First-principles data

With r2SCAN-D4//ωB97X-D3(BJ), we obtain for gaseous SbH2(NHtBu) (name: (tert-butylamido)dihydridoantimony) (remark: not checked against measurements) a vertical ionisation energy (VIE) of 8.24 eV.
Calculations on hcp-Ru STGB (11-21)[1-100] with Ge solute (one segregated atom for every 0.84 nm² of boundary) with RPBE (remark: only its sign in r2SCAN was checked against measurements) yield a Rice-Wang ΔW_sep per solute, most favorable free-surface site on either side of the fracture (< 0 embrittling) of -1.70 eV.
Calculations on the aqueous cleavage of the Si-N bond of SiF3-N(SiH3)2 (a cluster model of silicon nitride) by OH⁻ (4 further explicit waters, etchant at 1 mol/L, associative path) with ωB97M-V/SMD//B3LYP-D4 (remark: this method missed its lab check; a structure keeps a stray imaginary mode) yield an electronic energy ΔE of the first intermediate (an adduct) with the separated reactants as zero of -69.3 kJ/mol.
With ωB97X-D3(BJ), we obtain for the gas-phase silylation Rh(acac)(cod) + SiHCl3 → Rh(SiCl3)(cod) + Hacac (Hacac: acetylacetone (enol), acac: acetylacetonate, cod: 1,5-cyclooctadiene) a new H–O bond length in the second product of 1.01 angstrom and a Mayer bond order (MBO) of the newly formed H–O bond in the second product of 0.86.